Task: estimate the r²SCAN result for orthorhombic Ca₂BCN (#63).
Answer: bulk modulus 88 GPa

Q: What does r²SCAN give for Zr3O3N2 (P-1)?
A: The bulk modulus is 151 GPa.

Task: estimate the r2SCAN+rVV10 result for WSiO5 (C2/c).
Answer: bulk modulus 88 GPa

Task: estimate the r²SCAN result for Hf15ReC16 (Im-3m).
Answer: bulk modulus 251 GPa

Task: estimate the r²SCAN result for ScRh2In (Fm-3m).
Answer: bulk modulus 166 GPa

Q: What does r²SCAN give for Li4Ba2CaSi2N6 (C2/m)?
A: The bulk modulus is 92 GPa.

Q: What does r²SCAN give for orthorhombic CsYSiS₄ (#19)?
A: The bulk modulus is 25 GPa.

In the lab, GeS2 (amorphous) shows a bulk modulus of 13.5 GPa.
Task: estimate the r2SCAN+rVV10 result for tetragonal GeS₂ (#137).
Answer: bulk modulus 35 GPa

Task: estimate the r2SCAN+rVV10 result for monoclinic Sr₅Nb₂O₁₀ (#5).
Answer: bulk modulus 103 GPa

Q: What does r²SCAN give for Fe5Ga3C (P63/mcm)?
A: The bulk modulus is 141 GPa.

Q: What does r²SCAN give for rhombohedral NaTh₂S₃ (#166)?
A: The bulk modulus is 64 GPa.

Q: What does r²SCAN give for monoclinic Mo₃(OH)I₅ (#15)?
A: The bulk modulus is 9 GPa.